Simulation summary

r2SCAN predicts that nickel impurity at the Σ5 (210)[001] symmetric tilt boundary in fcc rhodium (replacing Rh, 6.19 solute atoms per nm²) (remark: the solute changed the boundary's structure) has a d_min(Ni-Rh) of 2.38 Å, a Q_Bader of solute Ni of 0.15 e and a dilation normal to the GB plane relative to the clean GB of -0.33 Å.